monoclinic Sr₂YbTaO₆ (P2₁/c) was studied in DFT (r2SCAN), where its calculated density equals 7.51 g cm⁻³, its E_hull (compound itself excluded from the hull) equals -52 meV/atom and its cohesive energy per atom equals 6.44 eV per atom.
hexagonal SrCo₂GeO₆ (P6₃/m) was studied in r2SCAN+U, where its calculated density equals 5.09 g cm⁻³ and its E_hull (compound itself excluded from the hull) equals -17 meV/atom.
Within r2SCAN+U, tetragonal Li₂V₃O₅ (P4₁) is found to have a calculated density of 4.54 g cm⁻³ and an E_hull (compound itself excluded from the hull) of 7 meV/atom.
Pt2P (P21) (no spin) was studied in DFT (r2SCAN), where its calculated density equals 14.35 g cm⁻³, its cohesive energy per atom equals 5.31 eV per atom and its density of states at the Fermi level equals 0.291 per eV per atom.
Within r2SCAN+rVV10, monoclinic TiIr₂O₇ (C2/c) is found to have a calculated density of 8.64 g cm⁻³, an E_hull (compound itself excluded from the hull) of 66 meV/atom, a cohesive energy per atom of 5.55 eV per atom and a density of states at the Fermi level of 0.21 per eV per atom.
Within DFT (r2SCAN), hexagonal PtGaAlO₅ (P6₃mc) is found to have a calculated density of 7.13 g cm⁻³, an E_hull (compound itself excluded from the hull) of 140 meV/atom and a cohesive energy per atom of 5.07 eV per atom.
Within DFT (r2SCAN), rhombohedral ScGa₂N₃ (R3m) is found to have a calculated density of 5.37 g cm⁻³, an E_hull (compound itself excluded from the hull) of 139 meV/atom and a cohesive energy per atom of 5.04 eV per atom.
Within DFT (r2SCAN), monoclinic Ba₃ScInN₄ (P2₁/m) is found to have a calculated density of 5.25 g cm⁻³, an E_hull (compound itself excluded from the hull) of 145 meV/atom, a cohesive energy per atom of 4.37 eV per atom and a density of states at the Fermi level of 0.26 per eV per atom.
Within r2SCAN+rVV10, BiAl2O5 (Pnnm) is found to have a calculated density of 6.74 g cm⁻³, an E_hull (compound itself excluded from the hull) of 58 meV/atom and a cohesive energy per atom of 5.53 eV per atom.
Within DFT (r2SCAN), Mn3FeB16 (P2/m) is found to have a calculated density of 4.55 g cm⁻³, an E_hull (compound itself excluded from the hull) of 7 meV/atom, a cohesive energy per atom of 5.87 eV per atom and a density of states at the Fermi level of 0.15 per eV per atom.
Within r2SCAN+rVV10, NiMnS2 (P63/mmc) is found to have a calculated density of 4.83 g cm⁻³, an E_hull (compound itself excluded from the hull) of 11 meV/atom and a cohesive energy per atom of 4.42 eV per atom.
Within DFT (r2SCAN), triclinic AlGe₃MoN₅ (P-1) is found to have a calculated density of 4.70 g cm⁻³, an E_hull (compound itself excluded from the hull) of 302 meV/atom and a cohesive energy per atom of 4.72 eV per atom.
trigonal NaSr₃Nb₆W₃Te₃O₃₆ (P-3m1) was studied in DFT (r2SCAN), where its calculated density equals 5.47 g cm⁻³, its E_hull (compound itself excluded from the hull) equals 119 meV/atom, its cohesive energy per atom equals 5.76 eV per atom and its density of states at the Fermi level equals 0.08 per eV per atom.
orthorhombic Ca₂La₃Ge₅ (C222₁) was studied in DFT (r2SCAN), where its calculated density equals 5.34 g cm⁻³, its E_hull (compound itself excluded from the hull) equals 19 meV/atom, its cohesive energy per atom equals 4.41 eV per atom and its density of states at the Fermi level equals 0.32 per eV per atom.
ZrFe2Si2 (I4/mmm) was studied in DFT (r2SCAN), where its calculated density equals 6.03 g cm⁻³, its E_hull (compound itself excluded from the hull) equals -11 meV/atom, its cohesive energy per atom equals 5.43 eV per atom and its density of states at the Fermi level equals 0.26 per eV per atom.
tetragonal Cr₃O₄ (I4₁/amd) was studied in r2SCAN+U, where its calculated density equals 5.02 g cm⁻³ and its E_hull (compound itself excluded from the hull) equals 81 meV/atom.